Relaxed structures from a DFT study of these cases:
- an O vacancy with 2 N in place of 2 O beside it near the interface of amorphous SiO2 on amorphous InGaZnO4
- an O vacancy near the interface of amorphous SiO2 on amorphous InGaZnO4

They can include metastable forms and reference structures, such as a clean host or a free molecule. Learned potentials proposed many of the starting structures, and made any amorphous part.

A periodic cell (Ga20In20N2O147Si35Zn20, charge -1, net moment 1 μB), relaxed in r2SCAN:
244
Lattice="11 0 0 0 11 0 0 0 26.3236" pbc="T T T"
O 4.775 10.316 0.012
Si 9.32 10.082 0.095
O 7.628 9.986 0.154
O 9.773 0.559 0.395
O 6.73 1.906 0.381
O 1.544 7.498 0.508
Zn 8.844 2.148 0.61
O 4.651 3.771 0.561
Zn 0.466 5.791 0.585
Ga 6.285 0.174 0.718
O 2.172 2.535 0.712
O 2.134 10.477 0.795
In 5.411 5.812 0.939
O 9.562 6.035 0.985
O 6.678 7.463 1.126
O 9.994 9.047 1.173
In 8.656 7.561 1.933
Ga 0.901 8.714 1.927
Zn 2.985 3.901 1.991
In 1.903 1.031 2.187
O 9.009 3.248 2.164
O 1.052 4.75 2.193
O 6.05 10.792 2.47
O 4.283 5.42 2.666
Zn 4.609 9.398 2.703
Ga 10.654 3.639 2.845
O 2.677 8.473 2.825
O 5.975 2.857 3.124
O 10.914 7.487 3.091
O 0.724 10.264 3.123
O 0.411 2.027 3.266
O 3.513 10.938 3.321
O 3.13 2.521 3.412
Zn 7.839 2.527 3.497
Zn 3.645 7.009 3.735
O 8.142 8.552 3.678
Ga 5.54 4.516 3.781
Zn 7.399 10.301 3.845
O 6.992 5.651 3.895
Zn 0.765 5.915 3.93
In 5.026 1.229 4.015
O 8.543 0.838 4.205
O 5.112 8.235 4.225
Ga 2.236 9.877 4.151
O 10.28 4.583 4.441
In 10.631 0.623 4.621
In 9.934 8.186 4.821
O 2.392 6.192 4.928
Zn 6.804 7.421 4.867
Ga 2.539 2.223 5.159
O 6.154 10.891 5.254
O 1.735 0.564 5.384
O 4.739 4.592 5.423
In 8.327 4.951 5.417
O 7.269 3.133 5.517
O 2.64 9.044 5.698
O 10.463 9.886 5.766
O 4.229 1.882 5.922
O 8.569 6.968 5.867
O 1.76 3.642 6.018
Zn 5.012 9.345 5.954
O 0.2 7.028 6.112
Zn 10.835 3.688 6.234
In 7.93 1.236 6.337
O 10.124 1.879 6.257
Ga 3.093 4.959 6.256
Ga 1.921 7.547 6.498
Ga 5.537 3.485 6.75
O 6.163 7.924 6.875
O 9.462 4.768 7.254
In 2.013 10.521 7.273
O 3.146 6.45 7.386
Ga 10.007 6.617 7.512
O 8.045 10.505 7.541
O 6.127 1.831 7.59
O 6.553 4.875 7.616
O 4.219 10.133 7.57
Ga 4.517 0.941 7.741
Zn 9.959 9.891 7.658
O 3.869 3.939 7.765
Ga 7.469 8.751 7.889
Zn 5.306 6.487 8.069
O 1.593 8.622 8.166
O 2.77 1.3 8.297
Zn 10.453 1.732 8.282
O 8.541 2.203 8.349
O 9.212 8.134 8.261
O 0.311 0.009 8.431
Ga 7.921 3.992 8.593
Ga 2.524 3.081 8.678
O 0.663 3.266 8.826
O 0.371 6.136 8.755
Ga 6.941 1.334 9.309
In 2.265 6.981 9.391
O 4.41 7.528 9.49
O 6.852 8.92 9.622
O 5.112 0.626 9.667
Ga 10.755 4.676 9.669
O 8.909 4.952 9.842
In 4.8 9.525 9.803
O 6.789 3.133 9.935
Zn 0.952 9.643 9.974
O 3.312 3.069 10.418
O 7.762 0.536 10.739
O 3.196 5.666 10.685
O 6.115 5.684 10.72
O 2.86 10.116 10.732
Zn 5.16 3.862 10.752
O 10.337 10.268 10.837
In 8.416 9.464 10.878
In 3.21 1.1 11.045
O 1.353 8.014 11.09
Ga 7.882 5.713 11.262
O 9.797 2.458 11.424
O 0.362 4.918 11.387
Ga 4.667 6.657 11.36
Zn 2.218 4.283 11.574
O 8.858 7.229 11.662
Ga 10.605 0.842 11.784
In 7.736 2.406 11.818
O 1.286 1.591 11.951
O 4.759 8.522 11.971
O 5.617 2.459 12.182
In 0.181 6.858 12.383
O 7.958 4.429 12.595
Zn 10.102 3.91 12.668
In 2.696 8.87 12.72
O 7.605 9.47 12.811
O 4.51 5.851 13.067
O 3.543 1.233 13.152
O 10.044 0.08 13.415
O 5.846 0.126 13.459
Si 5.1 1.582 13.482
O 2.427 4.216 13.499
O 2.119 6.892 13.456
Zn 8.497 7.862 13.548
Ga 5.743 9.213 13.454
O 10.375 8.39 13.603
Zn 7.898 0.14 13.682
O 10.306 5.504 13.749
O 1.417 10.071 13.793
Si 3.139 5.67 13.901
N 8.151 1.978 13.997
In 1.815 2.171 13.954
Si 10.868 9.844 14.113
O 6.632 7.833 14.403
O 4.105 9.215 14.494
In 6.918 3.773 14.56
O 5.304 2.488 14.773
Si 9.385 2.483 15.027
Si 9.725 5.442 15.268
O 8.616 6.675 15.398
O 6.242 5.401 15.512
O 3.37 5.723 15.508
N 8.969 3.99 15.582
Si 6.96 6.798 15.608
O 10.346 9.903 15.677
O 2.067 2.136 15.946
Si 4.091 9.756 16.03
O 9.962 1.455 16.138
O 0.009 5.734 16.199
O 5.445 10.636 16.223
O 2.79 10.629 16.409
O 7.961 10.83 16.538
Si 9.584 10.948 16.63
O 4.448 3.814 17.044
Si 3.597 5.175 16.999
O 6.626 7.48 17.038
Si 2.484 1.087 17.072
O 4.208 8.573 17.122
Si 6.539 0.235 17.23
O 6.348 1.844 17.376
O 2.113 4.959 17.658
Si 0.6 5.53 17.664
O 3.809 1.485 17.942
Si 4.987 2.585 17.909
Si 5.237 7.576 17.866
O 4.431 6.188 17.967
O 1.324 0.972 18.195
O 10.027 10.726 18.162
O 0.59 7.018 18.32
O 10.622 4.564 18.532
O 6.423 10.604 18.724
Si 10.985 0.713 19.022
O 10.114 2.059 19.269
O 5.72 8.133 19.325
O 5.37 3.119 19.401
O 2.615 8.136 19.642
Si 10.363 3.567 19.767
Si 1.175 7.399 19.755
Si 5.856 9.656 19.896
O 0.351 0.049 20.442
O 3.127 4.005 20.424
O 4.339 10.01 20.371
O 0.182 8.411 20.538
O 1.365 6.042 20.601
O 0.665 3.515 20.716
Si 4.71 3.864 20.654
O 9.117 4.082 20.692
O 5.256 5.38 20.858
Si 3.346 8.855 20.902
Si 1.791 4.577 21.101
O 6.739 9.808 21.237
Si 0.63 9.751 21.346
O 4.074 7.686 21.774
O 2.192 9.593 21.762
O 4.974 3.019 22.007
Si 5.035 6.422 22.074
Si 8.833 3.96 22.279
O 6.51 6.963 22.4
O 7.545 3.034 22.544
O 1.957 4.716 22.695
O 10.818 9.878 22.714
O 8.921 8.052 22.828
Si 6.748 10.369 22.776
O 6.065 0.835 22.875
Si 6.106 2.436 22.994
O 10.165 3.417 23.01
O 8.563 5.416 23.002
O 8.324 10.614 23.114
Si 7.879 6.889 23.21
O 4.405 5.579 23.338
Si 9.437 9.489 23.41
O 6.085 9.351 23.818
Si 2.95 5.077 23.9
O 5.765 2.899 24.509
Si 10.583 3.444 24.58
O 2.383 6.366 24.717
O 0.761 2.364 24.806
O 2.994 3.716 24.788
O 7.6 6.932 24.816
O 9.706 9.41 24.991
O 3.014 0.946 25.102
O 2.837 9.101 25.07
O 10.919 4.939 25.162
O 9.154 3.174 25.337
Si 2.268 2.388 25.424
In 8.713 5.272 25.637
In 6.198 8.462 25.637
Si 2.757 7.595 25.713
Si 3.17 10.499 25.879
Si 5.95 3.227 26.084
O 4.309 7.302 26.201
O 6.88 4.566 26.294

A periodic cell (Ga20In20N2O147Si35Zn20, charge +2), relaxed in r2SCAN:
244
Lattice="11 0 0 0 11 0 0 0 26.3236" pbc="T T T"
Si 9.322 10.099 0.096
O 4.721 10.288 0.143
O 7.631 9.98 0.193
O 9.768 0.569 0.447
O 6.722 1.902 0.406
Zn 0.479 5.807 0.54
O 1.577 7.485 0.519
Zn 8.836 2.161 0.598
O 4.644 3.764 0.576
Ga 6.279 0.168 0.727
O 2.166 2.518 0.739
O 2.054 10.414 0.832
In 5.422 5.805 0.914
O 9.578 6.036 1.001
O 6.669 7.472 1.16
O 10.029 9.065 1.162
In 8.663 7.593 1.893
Ga 0.943 8.785 1.855
Zn 3.026 3.903 1.966
In 1.904 1.037 2.2
O 9.074 3.278 2.154
O 1.103 4.779 2.17
O 6.068 10.841 2.506
O 4.319 5.455 2.677
Zn 4.635 9.433 2.658
Ga 10.72 3.671 2.823
O 2.751 8.502 2.814
O 10.993 7.556 3.09
O 6.012 2.904 3.169
O 0.74 10.284 3.186
O 0.477 2.079 3.324
O 3.518 10.988 3.332
Zn 7.872 2.576 3.446
O 3.154 2.594 3.473
O 8.187 8.61 3.647
Zn 3.701 7.043 3.732
Ga 5.584 4.58 3.772
Zn 0.852 5.98 3.831
Zn 7.457 10.363 3.823
O 7.041 5.708 3.885
In 5.042 1.268 4.011
Ga 2.284 9.858 4.128
O 8.577 0.925 4.207
O 5.156 8.294 4.268
O 10.399 4.615 4.452
In 10.668 0.669 4.636
Zn 6.871 7.496 4.827
In 9.985 8.261 4.784
O 2.43 6.207 4.942
Ga 2.547 2.261 5.19
In 8.448 5.027 5.328
O 6.24 10.968 5.277
O 4.806 4.649 5.443
O 1.728 0.623 5.466
O 7.348 3.247 5.553
O 2.641 9.088 5.708
O 8.6 7.034 5.847
O 10.232 9.998 5.8
O 4.239 1.918 5.934
Zn 5.09 9.417 5.946
O 0.209 7.111 6.12
Zn 10.89 3.768 6.243
In 7.977 1.29 6.298
O 10.18 1.952 6.282
O 1.885 3.631 6.321
Ga 3.185 5.037 6.259
Ga 1.938 7.584 6.492
Ga 5.703 3.581 6.708
O 6.218 8.064 6.981
O 9.483 4.846 7.255
In 2.048 10.565 7.301
O 3.169 6.494 7.415
O 6.199 1.915 7.53
Ga 9.989 6.716 7.494
O 4.248 10.216 7.543
Ga 4.573 1.036 7.66
O 6.563 4.96 7.727
Zn 9.952 9.986 7.702
O 7.959 10.729 7.815
O 4.06 4.015 7.891
Zn 5.307 6.629 8.034
Ga 7.481 8.887 8.048
O 1.579 8.685 8.138
O 2.812 1.381 8.35
Zn 10.51 1.821 8.282
O 9.219 8.247 8.266
O 8.627 2.287 8.37
O 0.325 0.068 8.516
Ga 2.476 3.208 8.498
Ga 7.998 4.054 8.57
O 0.338 6.244 8.792
O 0.654 3.363 8.933
Ga 7.093 1.261 9.176
In 2.204 7.119 9.404
O 4.364 7.598 9.513
O 5.191 0.694 9.588
Ga 10.734 4.806 9.734
In 4.829 9.599 9.708
Zn 5.106 4.067 9.803
O 6.874 9.002 9.789
O 6.801 3.119 9.885
O 8.881 5.074 9.855
Zn 0.905 9.845 10.061
O 3.333 3.257 10.288
O 6.007 5.723 10.649
O 2.903 10.199 10.609
In 3.267 1.231 10.687
O 7.756 0.572 10.77
O 2.995 5.827 10.818
O 1.367 8.236 11.122
In 8.418 9.614 11.143
O 10.416 10.588 11.141
Ga 7.787 5.883 11.167
Ga 4.575 6.685 11.307
O 9.809 2.702 11.373
Zn 2.1 4.228 11.549
O 0.259 5.123 11.501
O 8.713 7.435 11.605
In 7.761 2.447 11.724
Ga 10.821 1.25 11.772
O 1.472 2.054 11.956
O 4.811 8.443 12.072
O 5.765 2.428 12.383
In 0.301 7.095 12.439
O 7.779 4.558 12.52
Zn 9.9 4.234 12.629
O 3.616 0.825 12.726
In 2.829 9.114 12.666
O 4.476 5.744 13.122
O 7.619 9.501 13.185
Si 4.992 1.369 13.39
O 10.347 8.89 13.382
O 2.295 4.327 13.532
O 2.18 7.035 13.503
In 5.82 4.179 13.638
Zn 8.663 7.799 13.601
Ga 5.825 8.887 13.624
O 5.737 0.008 13.767
O 10.592 0.837 13.769
N 8.285 1.736 13.819
O 9.986 6.202 13.802
O 1.559 10.224 13.829
In 2.369 2.214 13.956
Si 3.043 5.732 13.976
Si 0.01 10.146 14.155
Zn 7.531 0.087 14.326
O 6.902 7.383 14.406
O 4.51 2.469 14.488
N 9.994 3.67 14.518
O 4.197 8.968 14.594
Si 9.71 2.025 14.686
Si 9.901 5.279 15.154
O 6.22 4.96 15.417
O 3.359 5.709 15.567
Si 7.024 6.304 15.668
O 10.35 10.059 15.651
O 1.811 1.799 15.826
O 8.586 5.856 15.882
O 0.17 5.486 16.101
Si 4.091 9.537 16.128
O 9.768 1.518 16.216
O 5.422 10.439 16.336
O 2.771 10.404 16.429
O 7.882 10.78 16.441
Si 9.512 10.981 16.686
Si 2.371 0.878 17.023
O 4.348 3.676 16.962
O 6.573 7.105 16.989
Si 3.559 5.068 17.052
O 4.224 8.354 17.198
Si 6.482 0.13 17.305
O 6.221 1.723 17.34
O 2.094 4.826 17.71
Si 0.584 5.393 17.66
O 3.676 1.38 17.858
Si 4.863 2.475 17.885
Si 5.272 7.354 17.917
O 1.198 0.769 18.125
O 4.428 5.991 18.065
O 0.523 6.902 18.249
O 9.856 10.683 18.209
O 10.556 4.444 18.471
O 6.519 10.5 18.778
Si 10.902 0.627 19.054
O 10.071 1.992 19.275
O 5.856 7.992 19.296
O 5.234 3.015 19.365
O 2.557 7.995 19.568
Si 1.092 7.312 19.699
Si 10.331 3.501 19.771
Si 5.885 9.512 19.906
O 4.329 9.838 20.229
O 0.125 8.367 20.448
O 3.11 4.048 20.468
O 0.3 10.984 20.46
O 1.227 5.97 20.577
O 0.659 3.439 20.677
Si 4.684 3.801 20.657
O 9.104 4.044 20.695
Si 3.314 8.723 20.809
O 5.338 5.276 20.857
Si 1.732 4.542 21.116
Si 0.608 9.658 21.319
O 6.685 9.706 21.28
O 4.058 7.566 21.676
O 2.182 9.487 21.672
O 4.947 2.934 21.993
Si 5.033 6.331 22.049
Si 8.812 3.926 22.285
O 6.469 6.926 22.445
O 7.522 3.002 22.544
O 1.871 4.692 22.712
O 10.835 9.762 22.71
Si 6.745 10.332 22.793
O 6.064 0.794 22.883
O 8.895 8.009 22.85
Si 6.089 2.394 22.995
O 10.153 3.385 23.006
O 8.54 5.377 23.016
O 8.332 10.576 23.07
Si 7.855 6.847 23.228
O 4.359 5.498 23.294
Si 9.432 9.449 23.401
Si 2.91 5.03 23.889
O 6.083 9.352 23.872
O 5.745 2.865 24.514
Si 10.57 3.417 24.575
O 2.382 6.327 24.727
O 0.734 2.329 24.839
O 2.968 3.673 24.79
O 7.594 6.899 24.841
O 9.689 9.434 24.99
O 2.839 9.079 25.088
O 2.984 0.903 25.165
O 10.906 4.913 25.165
O 9.133 3.161 25.328
Si 2.243 2.356 25.441
In 8.719 5.256 25.648
Si 2.774 7.561 25.703
In 6.215 8.434 25.651
Si 3.135 10.456 25.927
Si 5.938 3.212 26.081
O 4.33 7.276 26.177
O 6.879 4.544 26.303

A periodic cell (Ga20In20N2O147Si35Zn20, charge +4), relaxed in r2SCAN:
244
Lattice="11 0 0 0 11 0 0 0 26.3236" pbc="T T T"
O 6.845 4.561 0.037
Si 9.231 10.136 0.119
O 7.541 10.021 0.264
O 9.702 0.602 0.438
O 6.643 1.947 0.388
O 4.529 10.374 0.391
Zn 0.455 5.841 0.532
O 1.552 7.512 0.535
Zn 8.775 2.205 0.623
O 4.57 3.83 0.566
Ga 6.209 0.226 0.739
O 1.982 2.612 0.717
O 1.827 10.455 0.785
In 5.418 5.85 0.908
O 9.581 6.03 1.092
O 6.791 7.423 1.177
O 9.97 9.113 1.181
Ga 0.827 8.918 1.801
Zn 2.956 4.028 1.852
In 1.689 1.142 2.13
In 8.732 7.607 2.054
O 9.142 3.184 2.254
O 1.05 4.899 2.259
Zn 4.392 9.656 2.387
O 6.039 0.054 2.545
O 4.31 5.592 2.667
O 2.421 8.66 2.845
Ga 10.669 3.826 2.961
O 3.348 0.144 3.184
O 6.066 3.162 3.163
O 10.753 7.675 3.179
O 0.578 10.551 3.161
O 3.168 2.76 3.309
Zn 3.491 7.18 3.51
Zn 7.872 2.716 3.583
In 4.91 1.51 3.714
O 0.608 2.346 3.663
Ga 5.582 4.797 3.794
O 8.114 8.756 3.806
Zn 0.707 6.14 3.879
O 4.963 8.462 3.861
O 7.107 5.881 4.006
Zn 7.276 10.524 3.967
Ga 2.127 10.083 4.15
O 8.509 0.995 4.357
Zn 6.595 7.672 4.518
O 10.212 4.795 4.577
In 10.62 0.765 4.713
Ga 2.359 2.453 4.937
O 2.368 6.343 4.878
In 9.905 8.419 4.942
O 5.767 0.19 5.272
O 1.875 0.733 5.446
O 4.868 5.019 5.488
O 7.329 3.369 5.629
O 2.702 9.182 5.639
Zn 4.797 9.394 5.634
O 4.29 2.385 5.679
In 8.279 5.303 5.656
O 10.876 9.981 5.825
Ga 3.134 5.146 6.144
O 1.856 3.75 6.225
O 0.211 7.139 6.166
Zn 10.844 3.883 6.252
In 8.013 1.475 6.425
O 10.18 2.046 6.366
O 8.628 7.36 6.357
Ga 1.937 7.705 6.423
O 6.099 8.095 6.507
Ga 5.625 3.669 6.634
Ga 4.692 0.993 6.83
O 8.298 10.427 6.895
O 3.172 6.582 7.342
In 2.055 10.661 7.329
Ga 7.615 8.776 7.437
O 4.299 10.286 7.36
O 9.491 4.999 7.459
O 6.112 1.895 7.626
O 6.64 5.061 7.623
Zn 5.284 6.718 7.632
Zn 10.1 10.074 7.616
Ga 10.159 6.858 7.672
O 4.05 4.115 7.819
O 3.089 1.389 8.088
O 1.615 8.721 8.122
Zn 10.454 1.845 8.338
Ga 2.543 3.101 8.341
O 8.514 2.381 8.43
O 9.439 8.398 8.55
O 0.356 0.155 8.598
Ga 8.035 4.231 8.642
O 0.718 3.317 8.787
O 0.479 6.297 8.929
O 7.004 9.335 9.147
O 4.555 7.834 9.201
In 4.913 9.847 9.282
Ga 6.865 1.683 9.379
In 2.435 7.182 9.353
Zn 4.931 4.266 9.614
Ga 10.988 4.732 9.716
O 6.662 3.484 9.978
Zn 1.031 9.774 10.067
O 5.45 0.649 10.227
O 3.276 3.139 10.219
O 9.139 4.656 10.177
O 2.947 10.225 10.156
O 6.765 6.463 10.329
O 3.837 5.783 10.423
In 8.682 9.039 10.43
In 3.257 1.142 10.696
O 8.002 1.06 10.77
Ga 5.157 7.072 10.799
O 10.393 10.239 11.14
O 1.612 8.062 11.207
O 0.88 4.986 11.338
Ga 8.113 5.826 11.317
Zn 2.804 4.536 11.484
O 9.271 7.24 11.583
Zn 6.744 10.957 11.675
In 8.005 2.88 11.801
Ga 10.739 0.783 12.043
O 1.462 1.467 12.086
O 7.377 9.181 12.131
O 9.988 2.453 12.197
O 4.754 8.223 12.179
In 0.242 6.902 12.335
O 7.509 4.716 12.64
O 3.916 0.759 12.673
Zn 0.198 3.807 12.742
O 6.207 2.318 12.897
In 2.818 8.539 12.984
O 3.942 4.809 13.125
Zn 8.591 8.202 13.322
O 2.029 6.585 13.525
Ga 5.857 8.962 13.542
Si 5.207 1.193 13.577
O 10.298 5.419 13.594
O 6.132 10.854 13.61
O 10.398 8.519 13.658
In 5.785 4.124 13.838
In 2.474 1.809 13.918
O 1.763 3.877 13.978
O 1.573 9.811 14.025
O 10.562 0.378 14.063
Si 2.713 5.239 14.15
O 7.06 7.767 14.407
Si 0.041 9.756 14.478
N 9.114 2.56 14.582
O 4.234 8.973 14.595
O 4.451 2.075 14.717
N 9.968 3.329 15.147
Si 9.944 5.196 15.146
Si 10.51 1.605 15.295
O 6.037 5.421 15.285
O 3.228 5.608 15.614
O 8.603 5.963 15.58
Si 7.078 6.576 15.583
O 1.256 1.506 15.688
O 10.363 9.665 15.968
Si 4.112 9.575 16.122
O 0.144 5.457 16.157
O 5.387 10.537 16.259
O 2.737 10.414 16.351
O 9.844 1.097 16.635
O 7.856 10.529 16.809
O 4.442 3.77 16.94
Si 2.171 0.774 17.02
O 6.672 7.266 16.98
Si 9.452 10.56 17.008
Si 3.564 5.103 17.128
O 4.259 8.425 17.215
O 6.136 1.707 17.339
Si 6.43 0.104 17.354
O 3.431 1.571 17.584
Si 0.544 5.322 17.732
Si 4.774 2.47 17.824
O 2.104 4.867 17.807
Si 5.34 7.429 17.914
O 4.486 6.068 18.03
O 1.121 0.591 18.179
O 0.31 6.801 18.342
O 10.6 4.213 18.44
O 9.888 10.329 18.532
O 6.185 10.591 18.853
Si 10.884 0.428 19.222
O 5.865 8.027 19.322
O 10.07 1.805 19.383
O 5.001 2.896 19.36
O 2.358 7.903 19.592
Si 10.338 3.34 19.801
Si 0.887 7.245 19.786
Si 5.718 9.527 19.977
O 4.139 9.712 20.273
O 3.061 4.171 20.54
O 9.079 3.922 20.642
O 1.005 5.895 20.649
O 10.971 8.323 20.565
O 0.46 10.909 20.61
O 0.659 3.335 20.723
Si 4.599 3.734 20.679
Si 3.181 8.548 20.84
O 5.407 5.135 20.874
Si 1.639 4.52 21.187
O 6.503 9.756 21.351
Si 0.569 9.546 21.468
O 3.981 7.361 21.58
O 2.106 9.212 21.845
O 4.835 2.834 21.993
Si 5.017 6.215 22.026
Si 8.733 3.895 22.229
O 7.427 2.995 22.503
O 6.384 6.935 22.453
O 1.782 4.703 22.778
O 8.484 5.383 22.847
O 8.806 8.019 22.834
O 10.773 9.747 22.832
Si 6.652 10.349 22.866
O 5.986 0.804 23.04
Si 6.009 2.404 23.017
O 10.056 3.385 23.006
O 8.254 10.578 23.066
Si 7.806 6.811 23.168
O 4.332 5.408 23.28
Si 9.328 9.439 23.431
Si 2.879 5.023 23.908
O 6.026 9.371 23.977
O 5.684 2.972 24.508
Si 10.487 3.449 24.565
O 0.645 2.342 24.793
O 2.912 3.669 24.808
O 2.433 6.334 24.774
O 7.578 6.821 24.796
O 9.503 9.392 25.034
O 2.817 9.11 25.123
O 2.905 0.936 25.212
O 10.854 4.941 25.168
Si 2.134 2.382 25.423
O 9.066 3.209 25.357
In 8.695 5.29 25.739
Si 2.773 7.59 25.739
In 6.341 8.376 25.675
Si 3.004 10.491 25.969
Si 5.872 3.266 26.078
O 4.336 7.369 26.258

A periodic cell (Ga20In20N2O147Si35Zn20), relaxed in r2SCAN:
244
Lattice="11 0 0 0 11 0 0 0 26.3236" pbc="T T T"
O 6.87 4.563 0.038
Si 9.309 10.113 0.059
O 4.73 10.328 0.051
O 7.618 10.005 0.169
O 9.763 0.59 0.352
O 6.69 1.915 0.405
Zn 0.48 5.825 0.548
O 1.57 7.511 0.528
Zn 8.813 2.162 0.582
O 4.613 3.804 0.556
Ga 6.249 0.176 0.726
O 2.143 2.555 0.714
O 2.077 10.467 0.828
In 5.408 5.833 0.961
O 9.589 6.059 1.022
O 6.723 7.454 1.104
O 10.014 9.092 1.134
In 8.688 7.615 1.929
Ga 0.905 8.8 1.891
Zn 2.97 3.935 1.979
O 8.992 3.301 2.115
In 1.861 1.076 2.195
O 1.045 4.799 2.182
O 6.003 10.836 2.493
O 4.255 5.48 2.679
Zn 4.564 9.463 2.735
Ga 10.626 3.707 2.816
O 2.662 8.54 2.848
O 5.918 2.923 3.141
O 10.889 7.59 3.098
O 0.673 10.324 3.16
O 0.379 2.098 3.271
O 3.465 0.007 3.366
O 3.087 2.579 3.429
Zn 7.788 2.622 3.432
O 8.104 8.626 3.645
Ga 5.504 4.585 3.807
Zn 3.618 7.064 3.751
Zn 7.391 10.386 3.834
O 6.953 5.721 3.899
Zn 0.735 5.995 3.866
In 4.986 1.296 4.048
O 8.48 0.964 4.184
Ga 2.189 9.932 4.166
O 5.072 8.308 4.294
O 10.247 4.665 4.41
In 10.564 0.719 4.621
In 9.88 8.294 4.813
O 2.326 6.267 4.93
Zn 6.785 7.506 4.854
Ga 2.465 2.279 5.162
O 6.172 10.977 5.289
O 1.63 0.635 5.435
O 4.696 4.677 5.447
In 8.308 5.023 5.405
O 7.202 3.244 5.532
O 2.53 9.135 5.734
O 10.089 10.054 5.791
O 4.136 1.915 5.944
O 8.509 7.046 5.857
Zn 5.024 9.435 5.998
O 1.714 3.699 6.055
O 0.115 7.175 6.126
Zn 10.787 3.802 6.211
In 7.862 1.33 6.317
O 10.059 1.989 6.252
Ga 3.037 5.034 6.254
Ga 1.846 7.619 6.489
Ga 5.515 3.585 6.768
O 6.139 8.055 6.991
O 9.434 4.869 7.254
In 1.952 10.618 7.318
O 3.026 6.516 7.397
Ga 9.896 6.737 7.493
O 6.075 1.94 7.58
O 4.147 10.233 7.567
O 6.497 4.944 7.705
Zn 9.819 10.047 7.71
Ga 4.472 1.047 7.763
O 3.829 4.032 7.768
O 7.819 10.739 7.846
Zn 5.313 6.551 8.103
Ga 7.38 8.881 8.081
O 1.514 8.735 8.201
Zn 10.422 1.879 8.257
O 9.135 8.277 8.261
O 2.717 1.39 8.399
O 8.511 2.282 8.353
O 0.212 0.115 8.483
Ga 2.474 3.209 8.67
Ga 7.822 4.01 8.685
O 0.249 6.284 8.776
O 0.62 3.394 8.862
Ga 7.011 1.202 9.228
In 2.171 7.064 9.364
O 4.346 7.573 9.474
O 5.098 0.666 9.648
Ga 10.661 4.806 9.657
In 4.705 9.596 9.749
O 6.782 8.935 9.822
O 8.808 5.068 9.86
O 6.743 3.044 9.973
Zn 0.798 9.699 9.968
O 3.281 3.192 10.415
Zn 5.14 3.863 10.701
O 6.028 5.693 10.747
O 3.039 5.791 10.723
O 2.735 10.202 10.697
O 7.656 0.476 10.829
In 3.011 1.199 10.931
O 10.252 10.35 11
O 1.246 8.085 11.091
O 9.633 2.513 11.246
In 8.301 9.484 11.192
Ga 7.786 5.764 11.323
Ga 4.572 6.698 11.31
O 0.255 5.036 11.41
Ga 10.573 1.023 11.627
Zn 2.128 4.354 11.583
In 7.636 2.317 11.839
O 8.656 7.343 11.787
O 1.177 1.845 11.874
O 4.618 8.62 11.863
O 5.601 2.818 12.4
In 0.124 6.977 12.437
Zn 9.974 4.003 12.509
O 7.972 4.408 12.577
In 2.591 8.916 12.624
O 3.366 1.518 13.017
O 4.429 6.101 13.087
O 5.605 0.289 13.176
Ga 5.55 9.42 13.226
O 10.278 8.79 13.339
O 7.392 9.443 13.265
Si 4.892 1.744 13.442
O 2.402 4.386 13.516
O 10.293 0.589 13.645
O 2.022 7.035 13.564
O 10.074 5.878 13.831
Zn 8.586 7.804 13.758
O 1.482 10.188 13.766
In 1.682 2.428 13.981
Si 3.102 5.833 13.957
N 8.029 1.949 14.069
Si 10.937 10.044 14.105
Zn 7.279 0.187 14.319
N 10.562 3.288 14.325
In 6.747 3.692 14.41
O 4.254 9.115 14.491
Si 9.633 1.885 14.595
O 5.179 2.369 14.869
Si 10.175 4.849 15.071
O 6.37 5.497 15.135
O 8.16 7.511 15.498
O 3.398 5.766 15.562
O 10.435 9.935 15.65
O 2.072 1.614 15.78
O 8.745 4.885 15.888
Si 7.578 6.124 15.994
Si 4.436 9.566 16.045
O 5.627 10.71 16.043
O 9.881 1.412 16.133
O 0.358 5.275 16.064
O 8.009 10.751 16.54
O 3.108 10.253 16.651
Si 9.634 10.895 16.666
O 5.087 8.37 16.902
Si 2.608 0.787 17.021
O 4.626 3.862 17.012
Si 3.681 5.174 17.041
Si 6.605 0.225 17.245
O 6.435 1.828 17.39
O 6.984 6.426 17.494
Si 0.719 5.313 17.622
O 2.252 4.807 17.741
O 3.875 1.459 17.795
Si 5.037 2.563 17.863
Si 5.657 7.241 17.93
O 4.416 6.211 18.046
O 1.452 0.694 18.158
O 0.573 6.843 18.161
O 10.076 10.621 18.175
O 10.699 4.393 18.474
O 6.408 10.531 18.677
Si 0.105 0.572 19.01
O 10.265 1.935 19.216
O 6.032 8.004 19.326
O 5.32 3.015 19.396
O 2.555 8.009 19.467
Si 1.107 7.295 19.609
Si 10.444 3.437 19.748
Si 5.91 9.538 19.857
O 4.341 9.783 20.18
O 0.137 8.341 20.38
O 3.177 4.085 20.489
O 1.266 5.973 20.517
O 0.424 10.953 20.453
O 9.16 3.924 20.626
O 0.732 3.43 20.716
Si 4.742 3.787 20.674
Si 3.328 8.663 20.734
O 5.44 5.239 20.882
Si 1.784 4.571 21.106
O 6.692 9.833 21.228
Si 0.649 9.6 21.287
O 4.057 7.486 21.576
O 2.212 9.378 21.659
O 4.957 2.911 22.013
Si 5.068 6.317 22.03
Si 8.832 3.917 22.214
O 6.466 6.983 22.431
O 7.539 3.005 22.513
O 1.893 4.776 22.698
O 10.868 9.718 22.675
O 8.545 5.403 22.83
O 8.903 8.021 22.801
Si 6.785 10.362 22.773
O 6.101 0.813 22.968
Si 6.117 2.415 23.018
O 10.156 3.416 22.991
O 8.382 10.596 23.012
Si 7.876 6.842 23.166
O 4.387 5.515 23.293
Si 9.452 9.446 23.363
O 6.156 9.338 23.83
Si 2.932 5.066 23.887
O 5.78 2.938 24.518
Si 10.55 3.46 24.564
O 2.412 6.351 24.745
O 0.716 2.373 24.819
O 2.965 3.691 24.757
O 7.627 6.858 24.782
O 9.671 9.423 24.956
O 2.959 0.936 25.129
O 2.819 9.105 25.087
O 10.889 4.953 25.157
O 9.112 3.197 25.312
Si 2.226 2.388 25.423
In 6.247 8.434 25.624
In 8.702 5.27 25.707
Si 2.776 7.596 25.724
Si 3.133 10.495 25.908
Si 5.924 3.244 26.102
O 4.334 7.323 26.203
